formula, symmetry, system, functional, remark, result
HfTa2Te6, C2/m, "sheet, 2 layers", HSE06+D3(BJ), -, D(E) averaged from about 0.2 eV below to about 0.2 eV above E_F 0.432 states/eV per atom
Ta4Ga2N, Pbam, -, rev-vdW-DF2, doubtful: it includes the strain energy of another functional's geometry, formation energy from the elements -0.54 eV atom⁻¹
LaNi3Zn2, -, "(110) thin film, about 12 Å thick, orientation given in the ordered crystal's axes, with platinum in place of the outermost nickel", DFT-r2SCAN, -, D(E) averaged from about 0.2 eV below to about 0.2 eV above E_F 0.575 states/eV per atom
Fe4Co3, -, "(001) film, about 10 Å thick ({100} on the underlying cubic axes), with Ru for the outermost Fe", DFT-PBEsol, -, total magnetic moment per atom 1.85 Bohr magnetons per atom